Mg4SnO5 (space group I4/m); r2SCAN+rVV10; volume: 13.1 Å³ per atom
SiSe2 (space group I-42d); r2SCAN meta-GGA; bulk modulus: 25 GPa
Y3Sn (space group P63/mmc); r2SCAN meta-GGA; density: 5.58 g/cm³; energy above competing phases: 110 meV/atom; cohesive energy: 4.37 eV/atom; states at Fermi level: 0.46 per eV per atom
PtSnO4 (space group Pmc2_1); HSE06 hybrid DFT; calculated band gap: 3.23 eV
PbGeAs2 (space group I-42d), (101) surface; r2SCAN+rVV10 (remark: perhaps lowered by a distortion); surface energy: 0.42 J/m²
Au2OsO6 (space group P-1), no spin; r2SCAN meta-GGA; formation energy: -0.59 eV per atom
LaFe5P3 (space group Pnma), (100) surface; r2SCAN meta-GGA; surface energy: 1.36 J/m²
NiV2Cl6 (space group C2/m); r2SCAN+U; density: 3.08 g/cm³; energy above competing phases: 4 meV/atom